Simulation summary

At the RPBE//rev-vdW-DF2 level, the surface reaction CH<sub>3</sub>NH_ads → CH<sub>3</sub>_ads + NH_ads at the Co/Si-terminated (100) surface of CoSi shows an activation barrier from the adsorbed reactant of 1.94 eV.